DFT results

orthorhombic ordered Ta2.5Nb0.5N5 (space group Amm2) | DFT-PBEsol (remark: doubtful) | static dielectric constant 47.1
Ru2AuAl3 (space group Cmmm) | PBEsol+DMFT | largest lasting moment of a d shell in the paramagnet 0.074 μB | largest instantaneous moment of a d shell 1.361 μB | mass enhancement of the quasiparticles 1.099
Pt2HfGe2 (space group I4/mmm) | PET-OMat-S (machine-learned potential) (remark: doubtful: it relaxed to a cell whose proportions differ from the given one's by over 8%; without LO-TO splitting) | highest zone-center phonon 307 cm⁻¹
tetragonal ordered GeS0.2Se0.6Te0.2 (space group I4mm) | rVV10 | calculated smallest direct gap 0.462 eV